Simulation summary

[DFT-PBEsol] alpha-cristobalite SiO2 (101) surface carrying 4.9 × 10¹⁴ single silanols/cm², band of the O-H stretch of OH bonded to Hf (the higher in wavenumber of 2 such; one mode per cell) at the reacting site after the step Hf-O-H* + SiH3(NiPr2) → Hf-O-SiH3* + HNiPr2 (earlier: HfCl4 binds at O-H and loses Cl as HCl, then H2O replaces the grafted group's Cl with OH, releasing HCl (three times)), 1.6 nm² cell (remark: the product may have lower forms): mean bond distance of the stretching bonds = 0.969 angstrom
[DFT-PBEsol] β-Si3N4(0001) with 6.0 NH2 and 6.0 NH per nm², band of the Si-N stretch of NH bonded to Hf and Si (mixed with the motion of the slab's own bonds; one mode per cell) at the reacting site after the step N-H* + Hf(NMe2)4 → N-Hf(NMe2)3* + HNMe2, 1.5 nm² cell (remark: the product may have lower forms): mean bond distance of the stretching bonds = 1.711 angstrom
[DFT-PBEsol] Si(111):Cl with one Cl on every atop site, band of the Si-Cl stretch of Cl bonded to Si (mixed with the motion of the slab's own bonds; one mode per cell), 1.2 nm² cell: mean bond distance of the stretching bonds = 2.065 angstrom
[DFT-PBEsol] clean Si0.25Ge0.75(001)-2×1, band of the antisymmetric Si-H stretch of SiH3 bonded to Si (one mode per cell) at the reacting site after the step Si2H6(g) → Si2H5* + H* (at the two atoms of one dimer (bare Si and bare Si)), 2.5 nm² cell (remark: the product may have lower forms): mean bond distance of the stretching bonds = 1.500 angstrom
[DFT-PBEsol] hydroxylated monoclinic HfO2(-111) slab carrying 2.3 bridging and 2.3 terminal OH groups per square nanometer, band of the O-H stretch of hydrogen-bonded OH bonded to two Hf (the higher in wavenumber of 2 such; one mode per cell) at the reacting site before the step (O)2HfCl2* + H2O → (O)2HfCl(OH)* + HCl (earlier: HfCl4 binds at O-H and loses Cl as HCl, then the grafted group loses Cl as HCl to another O-H), 1.3 nm² cell: mean bond distance of the stretching bonds = 1.009 angstrom
[rev-vdW-DF2] otherwise H-covered Ge(110), band of the Ge-H stretch of GeH bonded to three Ge (3 modes per cell) at the reacting site after the step H2S(g) → SH* + H* (at two bonded surface atoms (bare Ge and bare Ge)), 1.4 nm² cell (remark: the product may have lower forms): mean bond distance of the stretching bonds = 1.556 angstrom
[rev-vdW-DF2] hydroxylated α-Al2O3(0001) slab bearing 15.3 bridging OH per square nanometer of surface, band of the O-H stretch of OH bonded to two Al (one mode per cell) at the reacting site after the step O-H* + O-MoF5* → (O)2MoF4* + HF (earlier: MoF6 binds at O-H and loses F as HF), 1.4 nm² cell (remark: the product may have lower forms): mean bond distance of the stretching bonds = 0.971 angstrom